## Y2Ni3Cu (space group P63/mmc)
r2SCAN results
plasma energy: 3.24 eV
Fermi-surface rms average of v_F: 3.69 ×10⁵ m/s
figure of merit ρ_0λ: 18.2 ×10⁻¹⁶ Ω m²
minimum unscreened plasma frequency: 2.82 eV
max. plasma freq.: 3.96 eV
resistivity–mean free path product along the best axis: 12.4 ×10⁻¹⁶ Ω m²

## tetragonal CrRhPt2 (space group No. 123)
r2SCAN results
plasma energy: 6.51 eV
Fermi-surface rms average of v_F: 4.49 ×10⁵ m/s
figure of merit ρ_0λ: 5.61 ×10⁻¹⁶ Ω m²
minimum unscreened plasma frequency: 6.43 eV
max. plasma freq.: 6.68 eV
resistivity–mean free path product along the best axis: 5.29 ×10⁻¹⁶ Ω m²

## tetragonal Ca2Pt3Al4Ge (space group No. 115)
r2SCAN results
plasma energy: 5.12 eV
Fermi-surface rms average of v_F: 6.67 ×10⁵ m/s
figure of merit ρ_0λ: 13.1 ×10⁻¹⁶ Ω m²
minimum unscreened plasma frequency: 3.05 eV
max. plasma freq.: 5.88 eV
resistivity–mean free path product along the best axis: 9.92 ×10⁻¹⁶ Ω m²

## CoRuAl2 (space group P4/mmm)
r2SCAN results
plasma energy: 4.76 eV
Fermi-surface rms average of v_F: 4.69 ×10⁵ m/s
figure of merit ρ_0λ: 11.5 ×10⁻¹⁶ Ω m²
minimum unscreened plasma frequency: 4.23 eV
max. plasma freq.: 5.00 eV
resistivity–mean free path product along the best axis: 10.4 ×10⁻¹⁶ Ω m²